Computed values

Compound & Method & Remark & High-frequency dielectric constant ε$_{∞}$ & Static dielectric constant (electronic + ionic) \\
\hline
amorphous aluminum yttrium scandium lanthanum oxide (Al$_{0.5}$Y$_{0.28}$Sc$_{0.13}$La$_{0.09}$O$_{1.5}$) & r²SCAN+rVV10 & a learned potential made the glass & 3.46 & 14.2 \\
amorphous Hf36Ta33Si31 oxide & r²SCAN+rVV10 & a learned potential made the glass & 3.53 & 12.6 \\
amorphous Ge6Se94 & r²SCAN+rVV10 & a learned potential made the glass & 7.09 & 8.54 \\
amorphous Zn-doped In$_{2}$O$_{3}$ (9 cation % Zn) & r²SCAN+rVV10 & a learned potential made the glass & 4.56 & 16.0 \\